According to ωB97X-D3(BJ), gaseous Ca(OH)⁻ (singlet, anion of: hydroxocalcium) has a zero-point vibrational energy of 0.313 eV.

At the r2SCAN + a Boltzmann size-effect model level, L12 Al3Zr (Pm-3m) ((111) top surface, current along [10-1], single crystal with fully diffuse surfaces) (remark: not checked against measurements; its bulk resistivity comes from a calculation that missed its lab check) shows a square-wire resistivity at 295 K and 5 nm linewidth of 27.4 uOhm cm, a square-wire resistivity at 295 K and 10 nm linewidth of 18.6 uOhm cm and a square-wire resistivity at 295 K and 20 nm linewidth of 14.1 uOhm cm.

According to r2SCAN+rVV10, CH4 adsorbed on α-cristobalite SiO2(101) with 4.9 single silanols per nm² (coverage 0.61 per nm², intact) has a minimum nonbonded C(ads)···H(surf) distance of 2.61 angstrom and a largest change in C–H bond distance upon adsorption of 0.002 angstrom.

At the LAK on r2SCAN geometries level, a Ga atom (bonded to 4 O; 2.50 Å from the defect) at interstitial H (charge +1; as a hydroxyl; nearest metals Ga at 2.3 Å, Zn at 2.4 Å, Ga at 2.5 Å, Zn at 2.7 Å and Ga at 2.9 Å) in amorphous In-Ga-Zn oxide (In:Ga:Zn = 1:2:1) (remark: such values missed their lab check; a learned potential made the glass; the sign means little, as η is near 1) shows a NQCC C_Q for Ga-71 of 7.3 MHz.

At the B2GP-PLYP-D3(BJ)//ωB97X-D3(BJ) level, the gas-phase dissociation CoCp2 → CoCp + Cp (remark: not checked against measurements; a ground state's spin is unsure) shows a BDE(0 K) of 3.66 eV.

At the transition-state theory on optB88-vdW//r2SCAN+rVV10 level, the reaction N-H* + MoOF4 → N-MoOF3* + HF at a full inhibitor layer of acetylacetone (enol) (bound by Hacac + NH2* → C5H7O2* + NH3; 3.4 per nm²) on a-Si3N4 with 4.3 NH2/nm² and 4.3 NH/nm² (1.16 nm² cell, gas at 10 Pa) (remark: not checked against measurements; from a constrained structure, not a true saddle; its edge-sharing tetrahedra may be unusually reactive; one patch of a glass that a learned potential made; the slab has a lower form; with estimated vibrations) shows an Arrhenius parameter Ea for the rate constant from the adsorbed state at 400 °C of 1.89 eV, a log10 k_fwd (k_fwd in s⁻¹, adsorbed reactant) at 400 °C of -0.9, a log10(k_−1/s⁻¹) for the reverse step at 400 °C of 11.3 and a log10 of the reaction probability at 400 °C of -8.0.

According to r2SCAN-D4/SMD//B3LYP-D4, Ga–Sb bond cleavage in GaCl2(H2O)-SbH2 (a cluster model of GaSb) by HBr in aqueous solution (3 further explicit waters, etchant at 1 mol/L, its parts already together, a path on which the metal first binds the new group) (remark: this method missed its lab check; a structure keeps a stray imaginary mode; includes the metal's uptake of water; the metal may hold too few waters) has a ΔG of the reactant complex vs. separated reactants (25 °C) of 8.0 kJ mol⁻¹.

At the rev-vdW-DF2 level, the reaction Al(CH3CH(CH2)CH3)2(N(CH3)2)* → Al(CH3CH(CH2)CH3)2* + N(CH3)2* on Al/Sc-terminated Al3Sc(111) (remark: this method puts whole depositions too far uphill) shows an energy change of the surface reaction, each species adsorbed on its own of 0.15 eV.

At the binary-encounter-Bethe (BEB) theory on Hartree-Fock orbitals with an ωB97M-V threshold level, gaseous TiCl2Br2 (name: dibromodichlorotitanium) (remark: not checked against measurements; Hartree-Fock's electronic state may differ from DFT's) shows an electron-impact TICS at 12 eV of 0.167 Å², an electron-impact TICS at 15 eV of 1.85 Å², an electron-impact TICS at 20 eV of 6.11 Å², an electron-impact TICS at 30 eV of 11.3 Å², an electron-impact TICS at 50 eV of 15.3 Å² and an electron-impact TICS at 70 eV of 15.9 Å².

According to transition-state theory on optB88-vdW//r2SCAN+rVV10, MoO2Cl2 adsorbed on a full inhibitor layer of 1,2,4-triazole (bound by triazole → C2H2N3* + ½ H2; 5.6 per nm²), less one molecule per cell, on clean TiN(100) (1.78 nm² cell) (remark: not checked against measurements; with estimated vibrations) has an Arrhenius desorption activation energy of the intact molecule at 400 °C of 1.56 eV, a log10 of the molecular desorption rate constant in s⁻¹ at 250 °C of 4.0, a log10 of the molecular desorption rate constant in s⁻¹ at 400 °C of 7.4 and a log10 of the molecular desorption rate constant in s⁻¹ at 550 °C of 9.5.

At the optB88-vdW//rev-vdW-DF2 level, the surface reaction CH2N* → HCN* + H* on the Si-terminated PtSi(011) surface (axes b < a < c) (remark: not checked against measurements) shows an energy change of the surface reaction, each species adsorbed on its own of 0.15 eV.

At the r2SCAN+rVV10 level, an adatom of Se on free-standing monolayer InSe (remark: the same atoms are lower as another defect; not checked against measurements) shows a neutral-state formation energy with the Se chemical potential set to elemental solid Se of 1.38 eV, a formation energy in charge state 0 with the chemical potentials at the In-rich limit of 2.58 eV and a formation energy in charge state 0 with the chemical potentials at the Se-rich limit of 1.38 eV.

At the r2SCAN-D4//ωB97X-D3(BJ) level, the gas-phase ion-pair formation e⁻ + B(vinyl)2 → B(vinyl)⁺ + C2H3⁻ + e⁻ (remark: not checked against measurements) shows a 0 K thermochemical threshold energy of 12.13 eV.

According to harmonic transition-state theory on RPBE//rev-vdW-DF2, cyclo[CH2CH2CH2CH2CHCH]* → cyclo[CH2CH2CH2CHCHCH]* + H* on Mo(110) has a log₁₀ of the forward rate constant kf (s⁻¹) at 200 °C of 10.8, a log₁₀ of the forward rate constant kf (s⁻¹) at 300 °C of 11.2, a log₁₀ of the forward rate constant kf (s⁻¹) at 400 °C of 11.5, a log10 of the reverse rate coefficient in s⁻¹ per surface site at 300 °C, for unit coverages of the reacting species of 7.4 and a log₁₀ of the surface reaction probability per collision from the gas phase at 300 °C of -3.3.

According to r2SCAN, Bi-doped Si3Ge (P-4m2, 2.08% of Si sites substituted, 7.5×10²⁰ cm⁻³) (ordered alloy, periodic array of neutral dopants, site beside 2 Si and 2 Ge, at the undoped r2SCAN lattice, site symmetry mm2, no spin-orbit coupling) (remark: not checked against measurements; another form is close in energy, and other methods may prefer it; the sampled k-points may miss some valleys) has a Fermi energy measured from the bottom of the conduction band of 0.345 eV.

At the PBE0-D3(BJ)//ωB97X-D3(BJ) level, the product complex of the gas-phase oxygen transfer WO2Cl2 + CO → WOCl2 + CO2 (singlet) (remark: not checked against measurements; strong spin-orbit coupling is left out) shows a 298 K enthalpy referenced to the isolated reactants of 36.9 kJ mol⁻¹.